Task: estimate the LDA result for orthorhombic Ga2Mn3Si (space group Cmmm, orthorhombic).
Answer: total magnetic moment per atom 1.10 μ_B/atom

Task: estimate the r²SCAN result for rhombohedral Mn4MgS3Se2 (space group R3m, rhombohedral) (at the lattice parameters of MgCd4S3Se2).
Answer: isotropic shear modulus μ (Hill approximation) 19.11 GPa, polycrystalline Young's modulus (Hill) 49.35 GPa, C11 69.00 GPa, C12 26.43 GPa, C13 22.13 GPa and C33 75.16 GPa